DFT results

Crystal, Symmetry, Method, ρ [g/cm3], Mean nearest-neighbor separation [Å], a [Å], b-axis lattice constant [Å], c [Å], Mean distance between the palladium site and the 4 closest atoms [Å]
La₄Ni₃PdO₁₀ (lanthanum nickel palladium oxide), P1̄, HSE06 hybrid DFT, 7.031, 2.034, 5.594, 5.619, 7.552, 1.996